Computed values

1. CsCl-type RuSi (Pm-3m): DFT (PBEsol) a 2.910 angstrom, calculated density 8.701 g/cm^3, average nearest-neighbor distance ⟨dNN⟩ 2.520 angstrom; vs measured: a = 2.9 Å (α, CsCl type), density 8.5 g/cm³ (β, B2)